{"formula": "gaseous BMe2(NCO)⁺", "case": "doublet, cation of: (isocyanato)dimethylborane", "xc": "ωB97X-D3(BJ)", "Hirshfeld charge of the boron atom [e]": 0.33, "Hirshfeld charge per methyl ligand [e]": 0.25, "Hirshfeld charge on the isocyanato ligand [e]": 0.18, "Hirshfeld spin population on the B atom": 0.15, "Hirshfeld spin density on each methyl ligand": 0.32, "Hirshfeld spin population on the isocyanato ligand": 0.22}
{"formula": "a-In–Ga–Zn–O with cation ratio In:Ga:Zn = 2:1:3", "case": "Zn atom (bonded to 4 O; 3.29 Å from the defect) at interstitial H (charge -1; as H on metal; nearest metals In at 1.8 Å, In at 2.5 Å, In at 2.9 Å, In at 3.2 Å and Zn at 3.3 Å)", "xc": "r²SCAN", "remark": "not checked against measurements; a learned potential made the glass; usually not the lowest form at this charge; without the cell's charged background, about 0.2 eV higher per unit of positive charge; with the core hole its sign may differ", "Zn 1s binding energy shift in the initial-state approximation, relative to the Zn mean in the pristine film [eV]": -0.20, "ΔEB(Zn 1s, initial state) with respect to the same site in the defect-free cell [eV]": 0.05}
{"formula": "clean (0001) surface of ruthenium", "case": "reaction Hf(NMe2)4 → Hf(NMe2)3* + NMe2* (Hf(NMe2)4 = tetrakis(dimethylamido)hafnium) at a full inhibitor layer of 1,3-dimethylimidazol-2-ylidene (bound by IMe → C5H7N2* + ½ H2; 3.8 per nm²), in-plane cell area 1.57 nm²", "xc": "rev-vdW-DF2//r²SCAN+rVV10", "remark": "not checked against measurements; from a constrained structure, not a true saddle", "ETS relative to the separated reactants [eV]": 6.70, "barrier height measured from the adsorbed state [eV]": 7.30, "ΔETS, inhibited minus uninhibited surface, each at its best site [eV]": 9.26}
{"formula": "Si(100)-(2×1) with two H per dimer, one on each dimer atom", "case": "reaction AsH3 → AsH2* + H* (opening one of the surface's Si-Si bonds), 1.18 nm² surface unit cell, gas-phase pressure of 10 Pa", "xc": "transition-state theory on HSE06-D3(BJ)//r²SCAN+rVV10", "remark": "r2SCAN+rVV10 missed its lab check on sticking probabilities", "log10 of the site-normalised net rate (s⁻¹) at 150 °C, parallel reactions not considered": -15.7, "log10 of the site-normalised net rate (s⁻¹) at 250 °C, parallel reactions not considered": -12.4, "log10 of the site-normalised net rate (s⁻¹) at 350 °C, parallel reactions not considered": -10.2, "log10 of the site-normalised net rate (s⁻¹) at 450 °C, parallel reactions not considered": -8.6}
{"formula": "the reaction Rh(acac)(cod)* + O* → Rh(cod)* + CH3C(O)2CHC(CH3)O* on Rh(211)", "case": "acac: acetylacetonate, cod: 1,5-cyclooctadiene", "xc": "harmonic transition-state theory on r²SCAN+rVV10//rev-vdW-DF2", "remark": "the same calculation in rev-vdW-DF2 missed its lab check on barriers; a lower path, on which other bonds change too, may exist; only an estimate, as no saddle converged; the slab's lower magnetic state isn't used", "log10 of the forward reaction rate per site in s⁻¹ at unit coverages and 200 °C": -5.7, "log10 of the forward reaction rate per site in s⁻¹ at unit coverages and 300 °C": -2.4, "log10 of the forward reaction rate per site in s⁻¹ at unit coverages and 400 °C": -0.2, "log10 kb (s⁻¹ per site, unit coverages) at 300 °C": -8.4}
{"formula": "splitting of chemisorbed CH3C into adsorbed CH2C and a hydrogen adatom on Si-terminated WSi2(112) with the tetragonal structure", "xc": "rev-vdW-DF2", "remark": "not checked against measurements; the surface itself rearranges", "ΔE of reaction with adsorbates at infinite separation [eV]": 0.15}
{"formula": "solution-phase reaction H2O + Ge(OH)3(SiH3) → Ge(OH)4 + SiH4 (solvent: water)", "case": "solutes in molecular (undissociated) form, 1 M in pure water, implicit solvation only", "xc": "ωB97M-V/SMD//B3LYP-D4", "remark": "checked against only a few measurements", "ΔrG(25 °C) [kJ/mol]": -31.9, "electronic energy of reaction [kJ/mol]": -16.1}
{"formula": "orthorhombic zirconium arsenide Zr3As2", "sg": "Pnma, no. 62", "case": "r²SCAN geometry, b < c < a setting", "xc": "r²SCAN+SOC", "G/A (ballistic) across (111) [×10¹⁵ S/m²]": 0.211}
{"formula": "zinc-blende InP", "sg": "F-43m", "case": "interstitial Pd", "xc": "r²SCAN+rVV10 with HSE06 band edges", "remark": "a lower state may be missing; less sure for a partly filled d or f shell", "trap level Et − Ev (+1/0) [eV]": 0.26, "trap depth Ec − Et (+1/0) [eV]": 1.16}
{"formula": "As2Se3", "sg": "C2/m", "case": "Hf on As's site, on the 4i site with 6 Se neighbours at a mean 2.68 Å, with the pure elements as reservoirs", "xc": "rev-vdW-DF2 with HSE06 band edges", "remark": "not checked against measurements", "formation energy ΔEf with the Fermi level at the center of the bandgap [eV]": -3.26, "stable charge state q at midgap EF [e]": 1}
{"formula": "orthorhombic scandium iridium germanide ScIrGe", "sg": "Pnma, no. 62", "case": "structure optimized with r2SCAN, axes chosen so that c > a > b", "xc": "PBEsol + Boltzmann transport with a constant relaxation time", "remark": "the same calculation in r2SCAN missed its lab check on Hall coefficients for a constant mean free path; the mean Hall coefficient's sign depends on the scattering that is assumed", "ordinary Hall coefficient for B ∥ a and ωcτ ≪ 1 at 295 K (RH < 0 for electrons) [×10⁻¹⁰ m³/C]": 15.3, "ordinary low-field Hall coefficient RH for B ∥ b at 295 K (negative for electrons) [×10⁻¹⁰ m³/C]": 6.00, "low-field ordinary Hall coefficient RH at 295 K for B ∥ c [×10⁻¹⁰ m³/C]": -6.98, "orientationally averaged weak-field ordinary Hall coefficient at 295 K [×10⁻¹⁰ m³/C]": 4.76}
{"formula": "gas-phase electron-impact dissociative ionization Al(CF3)3 + e⁻ → Al(CF3)2⁺ (rearranged) + CF3 + 2e⁻", "xc": "PBE0-D3(BJ)//ωB97X-D3(BJ)", "remark": "not checked against measurements", "thermochemical threshold at 0 K [eV]": 8.41}
{"formula": "amorphous Si3N4 surface with 4.3 NH2 nm⁻² and 4.3 NH nm⁻²", "case": "reaction N-H* + MoCl5 → N-MoCl4* + HCl at a full inhibitor layer of butylamine (bound by BuNH2 → C4H11N*; 1.7 per nm²), less one molecule per cell,, in-plane cell area 1.16 nm²", "xc": "optB88-vdW//r²SCAN+rVV10", "remark": "not checked against measurements; its edge-sharing tetrahedra may be unusually reactive; one patch of a glass that a learned potential made; the separated products may be too high; the slab has a lower form", "reaction energy from the separated reactants to the separated products [eV]": -0.94}
{"formula": "GeTe", "sg": "R3m", "case": "(11-20) surface, polar rhombohedral structure, 16.8 Å slab, relaxed in the 1×1 cell, cut between atomic planes 2.09 Å apart, with Ge and Te outermost on both sides", "xc": "r²SCAN", "remark": "may be a surface state", "energy to raise an electron from the highest filled state to the vacuum level [eV]": 4.96}
{"formula": "a-In–Ga–Zn–O with cation ratio In:Ga:Zn = 4:1:1", "case": "In atom (bonded to 5 O; 3.34 Å from the defect) at interstitial H (charge -1; as H on metal; nearest metals Zn at 1.7 Å, Ga at 1.7 Å, Zn at 2.3 Å, Zn at 2.7 Å and Ga at 3.1 Å)", "xc": "r²SCAN", "remark": "not checked against measurements; a learned potential made the glass; usually not the lowest form at this charge; without the cell's charged background, about 0.2 eV higher per unit of positive charge; with the core hole its sign may differ", "In 1s binding energy shift in the initial-state approximation, relative to the In mean in the pristine film [eV]": 0.07, "ΔEB(In 1s, initial state) with respect to the same site in the defect-free cell [eV]": 0.09}
{"formula": "gas-phase reaction AlH2(MeCp) → AlH + MeCpH", "case": "MeCpH: 1-methylcyclopentadiene", "xc": "PBE0-D3(BJ)", "remark": "the same calculation in ωB97M-V missed its lab check on main-group barriers; the saddle lies below the separated products; a bond opens before this saddle, over an unknown barrier", "enthalpy of activation at 298 K for a single step [kJ/mol]": 201.6, "one-step entropy of activation (298 K, 1 bar) [J/(mol K)]": -8}